First-principles data

Q: What does DFT-HSE06 give for Sr2ZnO3 (Pnma)?
A: The electronic permittivity is 3.58, the refractive index is 1.89, the birefringence is 0.036, the reflectance below the gap is 0.095 and the electronic polarisability is 9.67 Å³ per formula unit.

Task: estimate the DFT-r2SCAN result for Ba2CrN3 (P-1) (at 600 K).
Answer: lattice thermal conductivity 1.6 W/(m K), isotopically pure lattice thermal conductivity 1.6 W/(m K), lattice thermal conductivity in 100 nm grains 1.3 W/(m K), lattice thermal diffusivity 0.76 mm²/s, isochoric heat capacity 2.15 MJ/(m³ K) and heat capacity weighted anharmonic linewidth percent of frequency 4.4

Task: estimate the HSE06 + SOC result for holes in Ca₂Pd₂Ge (Fdd2, no. 43).
Answer: highest power factor over relaxation time (300 K) 7.4 ×10¹⁰ W/(m K² s), highest power factor over relaxation time (600 K) 19 ×10¹⁰ W/(m K² s) and highest power factor over relaxation time (900 K) 22 ×10¹⁰ W/(m K² s)

Task: estimate the HSE06 + SOC result for holes in K₂CdCr₂O₈·2H₂O (P1̄, no. 2).
Answer: highest power factor over relaxation time (300 K) 5.6 ×10¹⁰ W/(m K² s), highest power factor over relaxation time (600 K) 8.6 ×10¹⁰ W/(m K² s) and highest power factor over relaxation time (900 K) 9.4 ×10¹⁰ W/(m K² s)

Q: What does r2SCAN + SOC give for beta-RhBi₂ (remark: The undoped crystal's own electrons and holes change the coefficient by 10 μV/K or more up to 10²¹ per cm³ at 300 K, up to 10²¹ at 600 K and up to 10²¹ at 900 K, and the second set's often at heavier doping and lower temperature too. Those values hang on the overlap, and on giving electrons and holes the same relaxation time. HSE06 gives these bands no gap)?
A: The undoped Seebeck coefficient (300 K) is 4 μV/K, the undoped Seebeck coefficient (600 K) is 4 μV/K and the undoped Seebeck coefficient (900 K) is 4 μV/K.

Q: What does r2SCAN+rVV10 give for tungsten(IV) sulfide (WS₂) (P6̄m2, no. 187) (remark: has imaginary modes)?
A: The most imaginary phonon frequency is -16 cm-1 and the highest phonon frequency is 442 cm-1.

Task: estimate the r2SCAN + SOC result for holes in Ga₇AlP₈ (F4̄3m, no. 216).
Answer: highest power factor over relaxation time (300 K) 16 ×10¹⁰ W/(m K² s), highest power factor over relaxation time (600 K) 45 ×10¹⁰ W/(m K² s) and highest power factor over relaxation time (900 K) 78 ×10¹⁰ W/(m K² s)

Task: estimate the r2SCAN + SOC result for electrons in magnesium selenite (MgSeO₃) (Pnma, no. 62).
Answer: highest power factor over relaxation time (300 K) 13 ×10¹⁰ W/(m K² s), highest power factor over relaxation time (600 K) 30 ×10¹⁰ W/(m K² s) and highest power factor over relaxation time (900 K) 44 ×10¹⁰ W/(m K² s)